YAl3N4 (No. 8), Nb dopant on an Al site (NbAl), alloy with ordered site occupancy, 2a crystallographic site with 4 adjacent nitrogen atoms, 1.95 Å away on average, μi set to the energy per atom of each pure element by HSE06 (remark: a hybrid suits this metal reservoir poorly; not checked against measurements) -> ΔHf (EF = E_VBM + Eg/2) 0.57 eV, energetically most favorable charge state, Fermi level halfway between VBM and CBM 2 e, formation energy (charge +2, Fermi level at VBM) -3.16 eV, formation energy (charge +1, Fermi level at VBM) -0.73 eV, formation energy (charge 0, Fermi level at VBM) 2.14 eV